CrB-type HfAl (Cmcm), (010) top surface, current in that plane and perpendicular to [100], single crystal with fully diffuse surfaces | r2SCAN + a Boltzmann size-effect model (remark: not checked against measurements; its bulk resistivity comes from a calculation that missed its lab check) | 295 K resistivity of a square nanowire, 5 nm × 5 nm cross-section 62.9 uOhm cm | 295 K resistivity of a square nanowire, 10 nm × 10 nm cross-section 50.3 uOhm cm | 295 K resistivity of a square nanowire, 20 nm × 20 nm cross-section 43.4 uOhm cm
B31 rhodium silicide, J ∥ [100] on (011), single crystal, Fuchs-Sondheimer-type diffuse surfaces with p = 0 | r2SCAN + a Boltzmann size-effect model (remark: not checked against measurements; its bulk resistivity comes from a calculation that missed its lab check) | 295 K resistivity of a square nanowire, 5 nm × 5 nm cross-section 606 uOhm cm | 295 K resistivity of a square nanowire, 10 nm × 10 nm cross-section 417 uOhm cm | 295 K resistivity of a square nanowire, 20 nm × 20 nm cross-section 326 uOhm cm
ScCu$_2$Si$_2$ (No. 139), J ∥ [1-10] on (110), single crystal, Fuchs-Sondheimer-type diffuse surfaces with p = 0 | r2SCAN + a Boltzmann size-effect model (remark: not checked against measurements; its bulk resistivity comes from a calculation that missed its lab check) | 295 K resistivity of a square nanowire, 5 nm × 5 nm cross-section 35.7 uOhm cm | 295 K resistivity of a square nanowire, 10 nm × 10 nm cross-section 22.6 uOhm cm | 295 K resistivity of a square nanowire, 20 nm × 20 nm cross-section 15.8 uOhm cm